BaSrHfSnO₆ in I4̄
functional: DFT (PBE)
formation energy: -2.81 eV per atom